DFT results

1. Mg4Bi3 (space group P63/mmc): DFT-PBE magnetic moment 0.00 μ_B/atom
2. ZnHf (space group Pm-3m, No. 221): DFT-r2SCAN magnetic moment 0.00 μ_B/atom
3. CrAlF5 (space group C2/c, No. 15): r2SCAN+U+rVV10 (remark: the magnetic order is undecided) magnetic moment 0.57 μ_B/atom
4. GaMn2 (space group P4/nmm, No. 129): DFT-r2SCAN magnetic moment 0.00 μ_B/atom; vs experiment: GaMn2 (D022, I4/mmm): saturation moment per atom = 0.47 μB
5. CdSO4 (space group P6222): DFT-r2SCAN magnetic moment 0.00 μ_B/atom
6. La2PoI4 (space group C2/m): DFT-r2SCAN magnetic moment 0.00 μ_B/atom
7. PbPdRh3Gd (space group R3m, No. 160): DFT-r2SCAN magnetic moment 1.13 μ_B/atom
8. SrMgTe2 (space group P21/c): r2SCAN+rVV10 magnetic moment 0.00 μ_B/atom